DFT results

crystal; space group; case; theory; remark; electron work function W, mean of the top and bottom sides [eV]
columbium (Nb); Im-3m; freestanding 1.17 nm (110) film, 5 atomic planes, ordered array of 6.4 H adatoms per nm² on the upper surface; RPBE on rescaled r2SCAN geometries; this method missed its lab check on elements' work functions; 4.31